When CePdIn (P-62m) is calculated with GGA-PBE, the E_form is -0.72 eV/atom.